Calculated properties

Calculations on In₅Te₂SeS₂ (R-3m, #166) with r2SCAN yield a V/N of 26 Å3/atom.
With PBEsol, we obtain for the (0 1 0) surface of BaZnIn (C2/m, #12) (7.5 Å slab) a vacuum work function of 3.0 eV.